La₂RhPt₉ (Cmmm, orthorhombic) / r2SCAN / average Bader charge of La: 1.79 e / average Bader charge of Rh: -0.07 e / average Bader charge of Pt: -0.39 e
Mn₄AuSiC₂ (P6̄m2, hexagonal) / r2SCAN / average Bader charge of Mn: 0.93 e / average Bader charge of Au: -0.63 e / average Bader charge of Si: -0.38 e / average Bader charge of C: -1.35 e
Ba2PdAu7 (P-4m2) / r2SCAN / average Bader charge of Ba: 1.41 e / average Bader charge of Pd: -0.14 e / average Bader charge of Au: -0.38 e
RaGdAuSe₃ (Cmcm, orthorhombic) / r²SCAN+rVV10 / average Bader charge of Ra: 1.49 e / average Bader charge of Gd: 1.86 e / average Bader charge of Au: -0.22 e / average Bader charge of Se: -1.04 e
RuSbTe (Pmn21) / r2SCAN / average Bader charge of Ru: -0.28 e / average Bader charge of Sb: 0.31 e / average Bader charge of Te: -0.04 e
Zr₅InSn₃ (P6₃/mcm, hexagonal) / r2SCAN / average Bader charge of Zr: 1.09 e / average Bader charge of In: -0.94 e / average Bader charge of Sn: -1.51 e
LaCu₁₀In (Pmmm, orthorhombic) / r2SCAN / average Bader charge of La: 1.50 e / average Bader charge of Cu: -0.20 e / average Bader charge of In: 0.50 e
Zr₅Ga₂Bi (I4/mcm, tetragonal) / r2SCAN / average Bader charge of Zr: 0.98 e / average Bader charge of Ga: -1.59 e / average Bader charge of Bi: -1.72 e